Simulation summary

(1 0 0) ScMnSi surface [P4/nmm], 7.5 Å thick film by SevenNet-l3i5 (machine-learned potential) => surface formation energy 1.93 J m-2
Co2Pd3Ni [P3m1], (11-20) surface, 3.9 Å film by PET-OMat-S (machine-learned potential) => surface formation energy 1.80 J m-2
(10-10) BaAg2Al surface [P63/mmc], 7.9 Å thick film by MACE-MPA-0 (machine-learned potential) => surface formation energy 0.72 J m-2
(11-20) NaIrS2 surface [P-3m1], 7.3 Å thick film by HISS (remark: doubtful: it includes the strain energy of another functional's geometry) => surface formation energy 1.33 J m-2
(0 1 0) TiBi2 surface [Fddd], 10.1 Å thick film by DFT (LDA) => surface formation energy 0.95 J m-2
MgLaRu [P-62m], (10-10) surface, 18.8 Å film by DFT-r2SCAN => surface formation energy 0.79 J m-2
K2HgTe2 [C2/m], (110) surface, 14.6 Å film by DFT-PBEsol => surface formation energy 0.18 J m-2
(1 0 0) Ti2TaW2Mo4 surface [C2/m], 12.7 Å thick film by DFT-PBEsol => surface formation energy 3.33 J m-2
(10-10) SrNiCu2Ga4 surface [R-3m], 5.9 Å thick film by DFT (LDA) (remark: doubtful: it includes the strain energy of another functional's geometry) => surface formation energy 1.27 J m-2
ZrMoGe [Pnma], (001) surface, 4.1 Å film by HSE12s (remark: doubtful: it includes the strain energy of another functional's geometry) => surface formation energy 2.53 J m-2
(0 1 0) CoAu5In4 surface [Cm], 6.6 Å thick film by DFT-PBEsol (remark: doubtful) => surface formation energy 0.95 J m-2
(1 0 0) Ta3V2C5 surface [C2/m], 8.9 Å thick film by DFT-r2SCAN => surface formation energy 3.32 J m-2
(0 0 1) Nb2W surface [I4/mmm], 4.9 Å thick film by DFT-r2SCAN => surface formation energy 2.57 J m-2
(11-20) Zr2GaN surface [R3m], 4.8 Å thick film by DFT (LDA) (remark: doubtful: it includes the strain energy of another functional's geometry) => surface formation energy 2.01 J m-2
AgCd2GaS4 [I-42m], (100) surface, 14.4 Å film by DFT-HSE06 => surface formation energy 0.62 J m-2
NiAsS [Pca21], (100) surface, 5.6 Å film by SevenNet-0 (machine-learned potential) => surface formation energy 0.34 J m-2
(1 0 0) C49 zirconium disilicide surface, 5.5 Å thick film by SCAN+rVV10 (remark: doubtful: it includes the strain energy of another functional's geometry) => surface formation energy 2.28 J m-2
(0 1 0) Rb2Au2SeTe surface [Amm2], 7.0 Å thick film by DFT-HSE06 (remark: doubtful: the cells may differ in a second way, such as a distortion that only some of them made, so their differences needn't come from the stated change) => surface formation energy 0.13 J m-2
(1 0 0) Ti2Co2Pd surface [P4/mbm], 13.5 Å thick film by DFT-r2SCAN => surface formation energy 2.28 J m-2
(1 0 0) CaZn2GaSi surface [I-4m2], 4.0 Å thick film by DFT-r2SCAN => surface formation energy 0.86 J m-2
Hf6C5O [C2/m], (010) surface, 14.6 Å film by r2SCAN+D3(BJ)-ATM => surface formation energy 4.61 J m-2
(1 0 0) Pb2HfRuO6 surface [I4/m], 11.3 Å thick film by DFT-PBEsol => surface formation energy 1.22 J m-2
(1 0 1) La4PdNi surface [P4/mcc], 4.7 Å thick film by MACE-MPA-0 (machine-learned potential) => surface formation energy 0.59 J m-2
(1 0 0) ordered Cs0.2Rb0.8F surface [C2/m], 11.6 Å thick film by DFT-r2SCAN => surface formation energy 0.48 J m-2
(1 0 0) Ti4N3 surface [I4/mmm], 6.3 Å thick film by PET-MAD-S 1.6 (machine-learned potential) => surface formation energy 1.91 J m-2
(1 1 0) Sc5Pd4Al surface [P4/mmm], 9.3 Å thick film by DFT-PBEsol => surface formation energy 1.35 J m-2
(1 0 0) ordered In0.8Al0.2Sb surface [I-4m2], 9.1 Å thick film by DFT-HSE06 => surface formation energy 0.44 J m-2
YCuSi [P63/mmc], (11-20) surface, 10.2 Å film by r2SCAN+D3(BJ)-ATM => surface formation energy 1.92 J m-2
(10-11) Y4Pd2Ag surface [R-3m], 4.2 Å thick film by DFT-HSE06 (remark: doubtful: it includes the strain energy of another functional's geometry) => surface formation energy 0.99 J m-2
FeCuAl [P4/nmm], (100) surface, 7.3 Å film by DFT-PBEsol => surface formation energy 2.24 J m-2
Cr3Mn4 [I4/mmm], (101) surface, 8.2 Å film by DFT (LDA) (remark: doubtful: it includes the strain energy of another functional's geometry) => surface formation energy 3.82 J m-2
(1 1 0) Al2CS surface [I-42d], 7.1 Å thick film by WC (remark: doubtful: it includes the strain energy of another functional's geometry) => surface formation energy 1.58 J m-2